First-principles data

Q: What does r2SCAN+rVV10 give for beta-Si3N4(0001) initially bearing 6.0 × 10¹⁴ F/cm² and 6.0 × 10¹⁴ NH/cm², with one N replaced by 3 F at each of 4.0 × 10¹⁴ sites/cm² (cell area 1.50 nm²) (remark: a rebuilt layer, which a real surface needn't reach)?
A: The number of broken back bonds per cell is 11.

Task: estimate the r2SCAN+rVV10 result for bare Mo(110) following fluorine adsorption, 21.5 × 10¹⁴ cm⁻² F added (cell area 0.84 nm²) (remark: a rebuilt layer, which a real surface needn't reach).
Answer: number of broken back bonds per cell 6

Q: What does r2SCAN+rVV10 give for bare Ru(0001) following chlorine adsorption, 11.9 × 10¹⁴ cm⁻² Cl added (cell area 0.76 nm²)?
A: The number of broken back bonds per cell is 0.0.

Task: estimate the r2SCAN+rVV10 result for F/Si(100), coverage 3.4 F nm⁻², adsorbed on the clean p(2×2) buckled-dimer reconstruction (cell area 1.18 nm²).
Answer: number of broken back bonds per cell 0.0

Q: What does r2SCAN+rVV10 give for a rearranged form of bare monoclinic HfO2(001), after adsorbing 11.4 HBr per nm² (1.05 nm² cell) (remark: a rebuilt layer, which a real surface needn't reach)?
A: The number of broken back bonds per cell is 10.

Task: estimate the r2SCAN+rVV10 result for hydroxylated anatase TiO2(001), with 4.7 terminal OH per nm², after replacing 1.6 OH per nm² by F (1.28 nm² cell) (remark: a rebuilt layer, which a real surface needn't reach).
Answer: number of broken back bonds per cell 1

Task: estimate the r2SCAN+rVV10 result for bare Cu(110) following nitrogen adsorption, 1.4 × 10¹⁴ cm⁻² N added (cell area 0.72 nm²).
Answer: number of broken back bonds per cell 0.0

Q: What does r2SCAN+rVV10 give for hydroxyl-covered β-Ga2O3(010) (terminal OH: 5.8/nm², bridging OH: 5.8/nm²) after an uptake of 0.7 HF/nm² (cell area 1.37 nm²)?
A: The number of broken back bonds per cell is 0.0.